compound, system, method, remark, ε∞ along a, ε∞ (E ∥ b), ε∞ along c
rutile TiO2, "(100) film at +3% biaxial strain, space group Pnn2, the ideal rutile cell's axes", PBEsol on r2SCAN+rVV10 geometries, this method missed its lab check, 7.11, 7.60, 8.28
rutile TiO2 with 1 Ge for Ti in 8 formula units, "(110) film clamped to the lattice of MoO2, space group Cm, the ideal rutile cell's axes a ≤ b", PBEsol, the same calculation in PBEsol on the r2SCAN+rVV10 structure missed its lab check; for one orientation of the dopants, 6.06, 6.06, 7.70
rutile TiO2 with 2 Ti replaced by In and 2 O by F in a supercell of 8 formula units, "lowest arrangement found, stress-free, space group Amm2, the ideal rutile cell's axes a ≤ b", PBEsol on r2SCAN+rVV10 geometries, this method missed its lab check, 5.89, 5.89, 6.27
perovskite GdScO3, "(001) film at +1% biaxial strain, space group P21/m, pseudocubic axes a ≤ b", PBEsol, the same calculation in PBEsol on the r2SCAN+rVV10 structure missed its lab check, 4.92, 4.66, 4.93